First-principles data

B3LYP-D4/C-PCM predicts that the Si-Si oxidation step for Si in HF/H$_2$O$_2$/H2O solution (cluster model: SiF$_3$-SiH$_3$) (stepwise oxidation mechanism, with 3 additional explicit waters, etchant as a preformed complex at 1 M) (remark: this method missed its lab check) has a Gibbs free energy increase at 25 °C between the two points that define the ωB97M-V barrier of 45.8 kJ/mol. PBEsol on r2SCAN+rVV10 geometries predicts that a (110) BaTiO$_3$/BaSnO$_3$ perovskite SL (3 and 1 cation planes in turn, stress-free, space group Pmm2, pseudocubic axes a ≤ b) (remark: not checked against measurements) has an average a-axis dynamical effective charge of barium of 2.76 e, a mean Born charge of barium in the b direction of 2.76 e, a site-averaged BEC of Ba along c of 2.85 e, an average a-axis dynamical effective charge of titanium of 6.47 e, a mean Born charge of titanium in the b direction of 6.47 e and a site-averaged BEC of Ti along c of 5.38 e.